## baddeleyite-type hafnium(IV) oxide, Sc–Ti complex ($\mathrm{Sc_{Hf}}$–$\mathrm{Ti_{Hf}}$)
PBE0 results
complex binding energy (energy cost of separating the pair) for $\mathrm{Sc_{Hf}}^{0}$ + $\mathrm{Ti_{Hf}}^{0}$ → ($\mathrm{Sc_{Hf}}$-$\mathrm{Ti_{Hf}}$)$^{0}$: 0.08 eV
complex binding energy (energy cost of separating the pair) for $\mathrm{Sc_{Hf}}^{-}$ + $\mathrm{Ti_{Hf}}^{0}$ → ($\mathrm{Sc_{Hf}}$-$\mathrm{Ti_{Hf}}$)$^{-}$: 0.11 eV
complex binding energy (energy cost of separating the pair) for $\mathrm{Sc_{Hf}}^{-}$ + $\mathrm{Ti_{Hf}}^{-}$ → ($\mathrm{Sc_{Hf}}$-$\mathrm{Ti_{Hf}}$)$^{2-}$: -0.18 eV
complex binding energy (energy cost of separating the pair) for $\mathrm{Sc_{Hf}}^{-}$ + $\mathrm{Ti_{Hf}}^{2-}$ → ($\mathrm{Sc_{Hf}}$-$\mathrm{Ti_{Hf}}$)$^{3-}$: -0.34 eV